- BaH$_2$O$_{14}$Se$_4$V$_2$ (P2$_1$/c): r²SCAN+U net magnetic moment 0.1 μB per atom
- BrCl$_2$MnRb (R-3m): r²SCAN+U+rVV10 formation energy -1.8 eV per atom
- AuMn$_2$PtSb$_2$ (R3m): DFT (r2SCAN) net magnetic moment 1.5 μB per atom
- CuN2H6Br (No. 15): r²SCAN+rVV10 shifted to the HSE06 gap refractive index at 589 nm (along b) 1.72, refractive index at 589 nm (nearly perpendicular to the bc plane) 1.77, refractive index at 589 nm (at 3° from c) 1.93
- IrNiY$_2$ (Amm2): DFT (r2SCAN) elastic constant (C11) 129 GPa, elastic constant (C12) 77.2 GPa, elastic constant (C13) 92.4 GPa, elastic constant (C22) 120 GPa, elastic constant (C23) 74.1 GPa, elastic constant (C33) 143 GPa
- Cl$_4$InKSn (I4mm): r²SCAN+rVV10 hole mass (in the ab plane) 0.17 m_e
- Ag$_3$Ba$_4$Pt (Pmm2): DFT (r2SCAN) electrons per atom (filled shells, Ba 5p) 6.0, band centre from the Fermi level (filled shells, Ba 5p) -14.33 eV, electrons per atom (filled shells, Pt 5d) 9.5, band centre from the Fermi level (filled shells, Pt 5d) -2.56 eV, electrons per atom (filled shells, Ag 4d) 9.9, band centre from the Fermi level (filled shells, Ag 4d) -5.03 eV
- H$_7$O$_9$P$_3$Rb$_2$ (P-1): DFT (r2SCAN) elastic constant (C24) -1.5 GPa, elastic constant (C25) -3.6 GPa, elastic constant (C26) 2.7 GPa, elastic constant (C34) 0.0 GPa, elastic constant (C35) -3.9 GPa, elastic constant (C36) 0.9 GPa
- Y4RhSnGe4 (C2/m): DFT (r2SCAN) mean Bader basin volume (Y) 16.4 Å³, mean Bader basin volume (Rh) 21.4 Å³, mean Bader basin volume (Sn) 30.1 Å³, mean Bader basin volume (Ge) 24.9 Å³
- As$_2$P$_2$Sc$_5$ (Cmce): DFT (r2SCAN) states at the Fermi level 0.72 per eV per atom
- Cs3PaSe4 (Cmmm): r²SCAN+rVV10 electrons per atom (filled shells, Cs 5p) 6.0, band centre from the valence band top (filled shells, Cs 5p) -8.29 eV, electrons per atom (filled shells, Pa 6d) 2.7, electrons per atom (filled shells, Pa 5f) 1.7, band centre from the valence band top (filled shells, Pa 5f) -0.97 eV, electrons per atom (filled shells, Se 4p) 4.7
- AgTcO4F (P-1): r²SCAN+rVV10 formation energy -1.2 eV per atom
- GaHf$_2$Pt$_9$ (P4/mmm): DFT (r2SCAN) shear modulus 95.3 GPa, Young's modulus 253 GPa, Poisson ratio 0.33, density 19.2 g/cm³, hydrostatic bulk modulus 244 GPa, universal anisotropy index 0.36
- F$_2$IrO (Pca2$_1$): r²SCAN+rVV10 site moments (Ir) 0.35 μB, site moments (O) 0.20 μB
- NpRu2Si2 (I4/mmm): DFT (r2SCAN) mean Bader basin volume (Np) 20.0 Å³, mean Bader basin volume (Ru) 18.5 Å³, mean Bader basin volume (Si) 13.6 Å³
- Ba$_6$O$_{18}$PtTi$_5$ (P3m1): DFT (r2SCAN) mean Bader basin volume (Ba) 21.4 Å³, mean Bader basin volume (Pt) 12.0 Å³, mean Bader basin volume (Ti) 6.9 Å³, mean Bader basin volume (O) 12.6 Å³